1. Pb5Zr3Ti2O15 (space group Cm), +1% strain applied along the [100] axis: PBEsol calculated smallest direct gap 2.693 eV
2. CuGaI4 (space group I-4), +2.25% biaxial strain in the (001) plane: LDA calculated smallest direct gap 1.674 eV
3. ScGa2BN4 (space group P3m1): GW (G0W0 from PBE) calculated smallest direct gap 3.553 eV
4. ScBN2 (space group P3m1): HSE03 calculated smallest direct gap 3.087 eV